Calculated properties

| formula | symmetry | theory | remark | formation energy from the elements [eV/atom] | expt. |
|---|---|---|---|---|---|
| YScCdAg | P4mm | TPSS | doubtful: it includes the strain energy of another functional's geometry | -0.30 | - |
| Na₄GaICl₄ | C2/m | DFT (r2SCAN) | - | -1.69 | - |
| Ni2MnCu | C2/c | r²SCAN+rVV10 | not the ground state; doubtful: it includes the strain energy of another functional's geometry | -0.05 | - |
| CsRbSe | F4̄3m | MS2 | - | -1.14 | - |
| BaGa₂Se₂Te₂ | Cccm | DFT (r2SCAN) | - | -1.10 | - |
| In5P2As2Sb | Imm2 | DFT (LDA) | - | -0.15 | - |
| ordered BaGa₀.₅Al₀.₅ | R3m | hybrid DFT (HSE06) | - | -0.36 | - |
| Ge₃Te | P4/mmm | RPA@r²SCAN | - | 0.32 | - |
| In₂AlGaN₃As | Cm | rSCAN | doubtful: it includes the strain energy of another functional's geometry | -0.33 | - |
| BaAgZnAl₂ | Imm2 | hybrid DFT (HSE06) | doubtful: it includes the strain energy of another functional's geometry | -0.20 | - |
| Ga4NP2As | P-4m2 | DFT (r2SCAN) | - | -0.36 | - |
| Al4NP2As | Cm | hybrid DFT (HSE06) | - | -0.70 | - |
| ordered K₁.₅Na₁.₅H₂F | Cm | hybrid DFT (HSE06) | doubtful: it includes the strain energy of another functional's geometry | -1.03 | - |
| Rb2BeCdAs2 | P-4m2 | DFT (r2SCAN) | - | -0.37 | - |
| SrAu₅ | F4̄3m | optB88-vdW | - | -0.46 | - |
| Hg₃Cu | I4/mmm | PET-MAD-S 1.6 (machine-learned potential) | - | 0.27 | - |
| rhenium sulfide selenide | P2/m | DFT (r2SCAN) | doubtful: it includes the strain energy of another functional's geometry | -0.46 | - |
| Sr4SSe3 | P4/mmm | r²SCAN+D3(BJ) | - | -2.44 | - |
| Ba₂H₂BrCl₃ | Pm | N12 | - | -1.80 | - |
| ordered FeSn₀.₅Ge₀.₅ | P4/mmm | hybrid DFT (HSE06) | - | 0.86 | - |
| ordered Mg₁.₅Cd₀.₅Cu | P4/mmm | DFT (PBEsol) | - | -0.08 | - |
| Ba₃CaRu₂O₉ | P3̄m1 | DFT (r2SCAN) | - | -2.29 | - |
| YHfAl | P4/nmm | r²SCAN+SOC | - | -0.28 | - |
| BaMoO4 | Cmcm | DFT (PBEsol) | - | -2.56 | BaMoO4 (I41/a): formation enthalpy = -1548 kJ/mol, or -2.674 eV/atom |